Calculated properties

## SiSn (space group Cm)
PBE results
remark: doubtful
density of states within about 0.2 eV of the Fermi level: 0.052 states/eV per atom

## TiSiCSn (space group Pmm2, orthorhombic)
PBE results
density of states within about 0.2 eV of the Fermi level: 0.656 states/eV per atom
mean Fermi velocity: 2.613 10⁵ m/s
spin polarisation near the Fermi level: 8.03 %
largest spin moment on one atom: 0.615 μB

## MgGe2WO5 (space group P3m1)
LDA results
remark: doubtful
density of states within about 0.2 eV of the Fermi level: 0.306 states/eV per atom

## body-centered cubic V, P = 5 GPa
PBE results
density of states within about 0.2 eV of the Fermi level: 1.727 states/eV per atom
mean Fermi velocity: 4.035 10⁵ m/s
Drude plasma energy (mean over directions): 8.303 eV
resistivity times mean free path, ρλ (mean over directions): 3.416 10⁻¹⁶ Ω m²
experimental value: V (Im-3m) at ambient pressure: plasma energy 5.2 eV

## CuN2 (space group Cmcm, orthorhombic), P = 20 GPa
LDA (VWN) results
density of states within about 0.2 eV of the Fermi level: 0.432 states/eV per atom

## LiMg2Ag (space group Fm-3m, cubic), ε = +1.5% along [111], all other strain components zero
PBE results
density of states within about 0.2 eV of the Fermi level: 0.347 states/eV per atom
mean Fermi velocity: 10.26 10⁵ m/s
energy relative to the unstrained cell: 1.096 meV/atom
uniaxial stress, positive in tension: 1.390 GPa

## ZrPtSb2Cl2 (space group P2/m, monoclinic), lattice parameters set to ZrPtAs2Cl2 values
r²SCAN results
remark: doubtful
density of states within about 0.2 eV of the Fermi level: 0.223 states/eV per atom

## Na2AuAlCl6 (space group P4/mmm, tetragonal), lattice parameters set to Na2TlAlCl6 values
PBEsol results
density of states within about 0.2 eV of the Fermi level: 0.077 states/eV per atom

## Fe4PtNi3 (space group P4/mmm, tetragonal)
PBEsol results
density of states within about 0.2 eV of the Fermi level: 0.653 states/eV per atom
spin polarisation near the Fermi level: -35.06 %
largest spin moment on one atom: 2.625 μB

## Cu2CdPbSe4 (space group P4mm, tetragonal)
rev-vdW-DF2 results
density of states within about 0.2 eV of the Fermi level: 0.444 states/eV per atom

## NbWAsP3 (space group Cm), +1.2% biaxial strain in the (001) plane
PBEsol results
density of states within about 0.2 eV of the Fermi level: 0.436 states/eV per atom
energy relative to the unstrained cell: 3.969 meV/atom
mean in-plane stress, positive in tension: 3.389 GPa

## MnFeB2 (space group P2_1/m, monoclinic)
LAK results
density of states within about 0.2 eV of the Fermi level: 0.387 states/eV per atom
spin polarisation near the Fermi level: -3.26 %
largest spin moment on one atom: 2.393 μB

## TaWCr2P4 (space group Amm2), +6.75% shear strain between [100] and [010]
AM05 results
density of states within about 0.2 eV of the Fermi level: 0.453 states/eV per atom
energy relative to the unstrained cell: 37.95 meV/atom
shear stress: 13.36 GPa

## Pt2Sn (space group P6_3/mmc, hexagonal), P = 10 GPa
PBEsol results
density of states within about 0.2 eV of the Fermi level: 0.407 states/eV per atom

## FeCo2 (space group R3m), +3% biaxial strain in the (10-10) plane, other dimensions held
vdW-DF2 results
density of states within about 0.2 eV of the Fermi level: 1.032 states/eV per atom
spin polarisation near the Fermi level: -60.62 %
largest spin moment on one atom: 2.778 μB

## orthorhombic NiGe (space group Pnma, orthorhombic), (010) plane strained biaxially by +2%, remaining dimensions unchanged
PBE results
density of states within about 0.2 eV of the Fermi level: 0.354 states/eV per atom
energy relative to the unstrained cell: 8.950 meV/atom
mean in-plane stress, positive in tension: 5.355 GPa

## Cu2NCl (space group P-4m2, tetragonal)
PBEsol results
density of states within about 0.2 eV of the Fermi level: 0.453 states/eV per atom
mean Fermi velocity: 3.635 10⁵ m/s

## ordered GaTe0.5Se0.5 (space group Cm, monoclinic), under +1.5% shear between [100] and [010]
LDA results
density of states within about 0.2 eV of the Fermi level: 0.018 states/eV per atom
energy relative to the unstrained cell: 0.443 meV/atom
shear stress: 0.360 GPa

## ordered Hf0.25Zr0.5Ti0.25N (space group C2/m, monoclinic), [001] axis strained uniaxially by +2%
rev-vdW-DF2 results
density of states within about 0.2 eV of the Fermi level: 0.382 states/eV per atom

## FeCo2Ni (space group P4/mmm), +2% uniaxial strain along [100], other dimensions held
RPBE results
density of states within about 0.2 eV of the Fermi level: 0.863 states/eV per atom
spin polarisation near the Fermi level: -61.45 %
largest spin moment on one atom: 2.569 μB

## YbGeP2 (space group P3m1)
r²SCAN results
density of states within about 0.2 eV of the Fermi level: 0.375 states/eV per atom
mean Fermi velocity: 2.867 10⁵ m/s

## TaNb2Ru3 (space group P4/mmm, tetragonal), biaxial ε∥ = -3.6%, (100) plane
r²SCAN results
density of states within about 0.2 eV of the Fermi level: 1.107 states/eV per atom

## Ca2NiMoSb4 (space group P-4m2, tetragonal), P = 6 GPa
revPBE results
density of states within about 0.2 eV of the Fermi level: 0.479 states/eV per atom

## MnMoB2 (space group I-4m2, tetragonal), lattice parameters set to WMoB2 values
r²SCAN results
density of states within about 0.2 eV of the Fermi level: 0.423 states/eV per atom
spin polarisation near the Fermi level: -5.36 %
largest spin moment on one atom: 2.675 μB